At the DFT (LDA) level, TiZrSn2O6 (space group Pmm2) (remark: doubtful) shows a hole mass (harmonic mean over directions) of 0.531 m_e.

According to DFT (LDA), simple cubic Bi (space group Pm-3m) has a density of states within about 0.2 eV of the Fermi level of 0.513 states/eV per atom and a mean Fermi velocity of 17.73 10⁵ m/s.

According to DFT-PBEsol, Zr2GeSiO8 (space group I-4) (+3% biaxial strain in the (110) plane) has an energy relative to the unstrained cell of 19.88 meV/atom and a mean in-plane stress, positive in tension of 10.18 GPa.

According to GFN1-xTB (tight binding), NbS2 (space group P-3m1) (+3% biaxial strain in the (0001) plane, other dimensions held) has a lowest optical phonon at the zone centre (negative if imaginary) of 113.1 cm⁻¹.

At the PET-MAD-S 1.6+D3(BJ) (machine-learned potential) level, InB5N3Sb3 (space group C2) (remark: without LO-TO splitting) shows a highest zone-center phonon frequency of 1429 cm⁻¹.

According to DFT (LDA), an isolated sheet of P has a mean in-plane Young's modulus of the sheet of 57.52 N/m.

At the DFT-PBE level, Ge3Si3N8 (space group P-6) shows a volume of 11.6 Å³ per atom.

At the LAK level, AlIn2Sb3 (space group P3m1) shows a volume of 35.1 Å³ per atom.